Simulation summary

With DFT-r2SCAN, we obtain for tetragonal AgAu3Ge4La2 (P-4m2) an electronic DOS at the Fermi energy of 0.29 per eV per atom.

With DFT-r2SCAN, we obtain for tetragonal Cu4F2La3P4 (I4/mmm) an electronic DOS at the Fermi energy of 0.18 per eV per atom.